DFT results

When TaSbO5 (Pmmm, orthorhombic) is calculated with GGA-PBE, the maximum phonon frequency at Γ (simulation cell) is 879.3 1/cm and the relative energy E_rel (reference: Pmma ordering) is 17.92 meV atom⁻¹.
When FeAgO2 (Cmcm, orthorhombic) (uniaxial strain ∥ [100]: +1%) is calculated with PET-OMat-S (machine-learned potential), the maximum phonon frequency at Γ (simulation cell) is 629.2 1/cm, the ΔE vs. the undeformed cell is 0.659 meV atom⁻¹ and the longitudinal stress in uniaxial tension (+) or compression (−) is 1.633 GPa.
We ran PET-OMat-S (machine-learned potential) on CuFeOS (Pm) (remark: doubtful: it relaxed to a cell whose proportions differ from the given one's by over 8%) and found that its maximum phonon frequency at Γ (simulation cell) is 436.2 1/cm.
We ran MACE-MPA-0 (machine-learned potential) on SnAg2Cl6 (P4/mnc, tetragonal) and found that its maximum phonon frequency at Γ (simulation cell) is 343.9 1/cm.
We ran rev-vdW-DF2 on PbO (P4/nmm, tetragonal) (same cell size and shape as SnO) and found that its maximum phonon frequency at Γ (simulation cell) is 473.1 1/cm.
We ran SevenNet-0 (machine-learned potential) on Na2MnZnBi2 (P-4m2) and found that its maximum phonon frequency at Γ (simulation cell) is 156.8 1/cm.
When ZnSiCl6 (P-3, trigonal) is calculated with PET-MAD-S 1.6 (machine-learned potential), the maximum phonon frequency at Γ (simulation cell) is 565.2 1/cm and the relative energy E_rel (reference: R-3 ordering) is -42.60 meV atom⁻¹.
We ran SevenNet-l3i5 (machine-learned potential) on Au2Li (Cmmm, orthorhombic) and found that its maximum phonon frequency at Γ (simulation cell) is 410.9 1/cm.
We ran PET-OMat-S (machine-learned potential) on rhombohedral FeF3 (R-3c) (+3% biaxial strain in the (0001) plane) (remark: doubtful: the cell's symmetry or starting geometry may have kept it from a lower structure) and found that its maximum phonon frequency at Γ (simulation cell) is 649.1 1/cm, its ΔE vs. the undeformed cell is 10.93 meV atom⁻¹ and its ⟨σ∥⟩ (tension positive) is -1.388 GPa.
When WMoN2 (C2/c) is calculated with PET-MAD-S 1.6 (machine-learned potential) (remark: doubtful: the cells may differ in a second way, such as a distortion that only some of them made, so their differences needn't come from the stated change), the maximum phonon frequency at Γ (simulation cell) is 630.4 1/cm and the relative energy E_rel (reference: Cm ordering) is 44.25 meV atom⁻¹.
When CuMgCaS3 (P-62c, hexagonal) is calculated with PET-MAD-S 1.6 (machine-learned potential), the maximum phonon frequency at Γ (simulation cell) is 336.1 1/cm and the relative energy E_rel (reference: P-6 ordering) is 29.74 meV atom⁻¹.
We ran MACE-MPA-0 (machine-learned potential) on FeSbO4 (Cmmm, orthorhombic) (uniaxial strain ∥ [010]: +1.2%) and found that its maximum phonon frequency at Γ (simulation cell) is 646.8 1/cm, its ΔE vs. the undeformed cell is 1.025 meV atom⁻¹ and its longitudinal stress in uniaxial tension (+) or compression (−) is 2.335 GPa.
We ran CHGNet 0.3.0 (machine-learned potential) on CdO (Fm-3m, cubic) and found that its maximum phonon frequency at Γ (simulation cell) is 384.5 1/cm.
We ran GGA-PBEsol on Pd (Fm-3m) and found that its maximum phonon frequency at Γ (simulation cell) is 226.6 1/cm.
We ran WC on an atomically thin sheet of MgO and found that its maximum phonon frequency at Γ (simulation cell) is 641.7 1/cm.
When FeSbS4 (Cmmm, orthorhombic) is calculated with MACE-MPA-0 (machine-learned potential), the maximum phonon frequency at Γ (simulation cell) is 294.7 1/cm.